Calculated properties

According to B3PW91, MgAs2 [Cmce] has a calculated smallest direct gap of 0.825 eV.